Compound & Space group & System & Theory & Remark & N↑ − N↓ in the atom's Voronoi cell [electrons] \\
\hline
o-hafnium(IV) oxide & Pca2$_{1}$, #29 & Y–H defect pair ($\mathrm{Y_{Hf}}$–$\mathrm{H_{i}}$), charge -1, spin 1/2, about C1 symmetry, nucleus: Hf with 7 O at 2.01 to 2.27 Å and 1 H at 2.18 Å, 2.18 Å from the atom with the most spin & r²SCAN on HSE06 geometries & this charge is never the stable one; the electron may be partly the host's own & 0.062 \\